DFT results

YPt2Cu3 (space group P6/mmm) / r2SCAN meta-GGA / mean imaginary part of the interband dielectric function from 800 to 2500 nm 46
In2MoTeO8 (space group Cmmm) / r2SCAN meta-GGA / Re ε_r at 633 nm wavelength 3.1 / Im(ε) at 633 nm 0.99
K3NO4 (space group Pnma) / r2SCAN meta-GGA / average K Bader charge 0.85 e / average N Bader charge 0.83 e / average O Bader charge -0.84 e
HoNiSn (space group P-62m) / r2SCAN meta-GGA / density of electronic states at ε_F 0.35 per eV per atom